Calculated properties

[r2SCAN molecular dynamics] bare monoclinic HfO2(-111), one impact of a neutral 50 eV Kr atom, incident along the normal, on a line that passes 0.80 Å from O 1.2 Å below the top and 1.59 Å from Hf 1.2 Å below the top, slab at 0 K (remark: one trajectory, not a mean): kinetic energy of the atoms that stay (at the run's end, after 561 fs) = 9.92 eV, gain in potential energy (at the run's end, after 561 fs) = 15.04 eV, energy carried off by the damping that stands for the surrounding solid (at the run's end, after 561 fs) = 23.69 eV
[harmonic transition-state theory on r2SCAN+rVV10//rev-vdW-DF2] CH2CHCHC* → CHCHCHC* + H* on Ir(100) (remark: the same calculation in rev-vdW-DF2 missed its lab check on barriers): log10 of the forward rate constant in s⁻¹ (200 °C) = 12.1, log10 of the forward rate constant in s⁻¹ (300 °C) = 12.3, log10 of the forward rate constant in s⁻¹ (400 °C) = 12.4, log10 of the backward rate constant in s⁻¹ (300 °C, per site at unit coverages) = 6.7
[LAK on r2SCAN geometries] amorphous In-Ga-Zn-O (In:Ga:Zn = 5:1:6), In atom (bonded to 5 O and 1 H; to 6 O without the defect; 1.93 Å from the defect) at an O vacancy holding one H (charge +1; as H on metal; the missing O was bonded to 2 In and 2 Zn; nearest metals Zn at 1.7 Å, In at 2.0 Å, In at 2.6 Å, Zn at 2.8 Å and Zn at 3.0 Å) (remark: such values missed their lab check, which had only other elements; a learned potential made the glass): quadrupole coupling C_Q of ¹¹⁵In = -185 MHz
[ωB97M-V//ωB97X-D3(BJ)] the reactant complex of the gas-phase oxidative addition Rh(MeCp) + PH3 → RhH(MeCp)(PH2), triplet (remark: not checked against measurements): enthalpy at 298 K relative to the separated reactants = -141.5 kJ/mol
[ωB97M-V/SMD//B3LYP-D4] the aqueous cleavage of the Si-Ge bond of Si(GeH3)3-GeH3 (a cluster model of SiGe) by water (helped by H3PO4), 3 further explicit waters, etchant at 1 mol/L, direct path with no adduct (remark: this method missed its lab check; rough, as its top isn't a saddle; ωB97M-V's barriers for Ge and SiGe are far above those from measured etch rates): Gibbs energy barrier at 25 °C (largest rise from the reactants or any minimum reached first) = 139.2 kJ/mol, log10 of the Eyring rate per bond in s⁻¹ (25 °C, 1 mol/L of etchant) = -11.6, log10 of the second-order Eyring rate constant per bond in L mol⁻¹ s⁻¹ (25 °C, dilute limit) = -11.6
[PBEsol ΔSCF on r2SCAN+rVV10 geometries] hydroxylated hexagonal La2O3(0001) (10.0 OH/nm²), B atom (in B2H6; bonded to 4 H) of reacted B2H6 (rearranged), coverage 0.83 per nm² (remark: its lab check passed, but had no case like this; one of several forms of this termination; the surface is metastable, as it has a lower form; other products may be lower; a little less sure, as it converged slowly): core-level B 1s binding energy (from the vacuum level of the adsorbate-free surface, calibrated to one measured line) = 192.26 eV
[r²SCAN] Mg-doped AlSb (F-43m, 5.4×10²⁰ cm⁻³, 3.12% of Al sites substituted), periodic array of neutral dopants, at the undoped r2SCAN+rVV10 lattice, site symmetry -43m (remark: not checked against measurements): mean nearest-neighbor distance of Mg = 2.746 Å, displacement of Mg from the lattice site = 0.00 Å, mean nearest-neighbor distance of the replaced atom in the undoped host = 2.667 Å
[HSE06 on r2SCAN+rVV10 geometries] Be-substituted polar orthorhombic Hf0.5Zr0.5O2 with Be on 3.12% of cation sites and 1.56% of the O sites vacant to compensate it, (001) film at 0% biaxial strain, one quasi-random Zr16Hf15BeO63 cell, uniform polarization reversal through the tetragonal structure (remark: the tetragonal structure is distorted): calculated band gap (at the transition state) = 5.52 eV
[LAK on r2SCAN geometries] amorphous In-Ga-Zn-O (In:Ga:Zn = 3:2:1), Ga atom (bonded to 4 O; to 5 O without the defect; 3.43 Å from the defect) at interstitial H (charge -1; as a hydroxyl; nearest metals Ga at 2.4 Å, In at 2.8 Å, In at 3.0 Å, In at 3.2 Å and Ga at 3.2 Å) (remark: such values missed their lab check; a learned potential made the glass; it may ionize in a larger cell; metals trap two of the electrons, and in HSE06 such forms are almost never as stable as charge +1; includes a lasting rearrangement of the glass): quadrupole coupling C_Q of ⁷¹Ga = 19.2 MHz
[HSE06] ordered Hf0.5Zr0.5O2 (P-1), Gd(Hf), an ordered alloy (remark: the host's gap may be too narrow; not checked against measurements; 4f levels left out): transition level above valence band (+1/-1) = 0.85 eV, transition level below conduction band (+1/-1) = 4.60 eV
[HSE06] Al7BN8 (Cm), Pd(i), an ordered alloy (remark: a lower state may be missing; less sure for a partly filled d or f shell; a charge may not be stable; the host's gap may be too narrow; this method missed its lab check): transition level above valence band (+4/+2) = 0.12 eV, transition level below conduction band (+4/+2) = 4.92 eV
[HSE06] wurtzite GaN (P63mc), Cd on Ga's site next to Cd on Ga's site, charge +1, spin 3/2, about C1 symmetry: net spin on all the Cd atoms = 0.13 electrons, net spin on all the Ga atoms = -0.08 electrons, net spin on all the N atoms = 2.95 electrons
[collision-limit rate theory on PBE0-D3(BJ)//ωB97X-D3(BJ)] the gas-phase abstraction SiH(CH3)3 + Br → SiH(CH2)(CH3)2 + HBr (remark: no saddle was found, and the real rate may be far lower; a second search found a slower path, over a saddle): log10 of an upper bound on the rate constant in cm³ molecule⁻¹ s⁻¹ (100 °C, high-pressure limit) = -14.8, log10 of an upper bound on the rate constant in cm³ molecule⁻¹ s⁻¹ (200 °C, high-pressure limit) = -13.1, log10 of an upper bound on the rate constant in cm³ molecule⁻¹ s⁻¹ (300 °C, high-pressure limit) = -12.1, log10 of an upper bound on the rate constant in cm³ molecule⁻¹ s⁻¹ (400 °C, high-pressure limit) = -11.3
[HSE06 on r2SCAN geometries] amorphous In-Ga-Zn-O (In:Ga:Zn = 1:2:1), H atom (of a hydroxyl; nearest O at 1.003 and 1.59 Å; its O has Ga at 1.99 Å (which has 5 O), Zn at 2.25 Å (4 O), In at 2.28 Å (6 O)) at interstitial H (charge +1; as a hydroxyl; nearest metals Zn at 2.3 Å, In at 2.4 Å, Ga at 2.6 Å, In at 2.6 Å and Ga at 2.8 Å) (remark: such values missed their lab check, which had only other elements; a learned potential made the glass): quadrupole coupling C_Q of ²H = 0.181 MHz, field-gradient asymmetry η = 0.04
[HISS] 4H-silicon carbide, C(Si)–Cl(C) complex, on the hexagonal site of C and the quasi-cubic site of Si, net spin 1 μB at charge +2 and 0 μB at charge +1, in a metastable form at charge +2 (remark: such values missed their lab check): vertical emission energy if radiative (electron capture at charge +2) = 0.74 eV, vertical photoionization energy (electron release from charge +1) = 2.09 eV, vertical emission energy if radiative (hole capture at charge +1) = 1.59 eV, vertical photoionization energy (hole release from charge +2) = 2.94 eV
[PBEsol] iron (Fe) (Im-3m), in shear on (123) along [-1-11], other stresses relaxed (remark: this method missed its lab check; functionals differ widely for this metal): ideal shear strength (first peak of the true stress) = 8.92 GPa, ratio of the ideal strength to the shear modulus = 0.099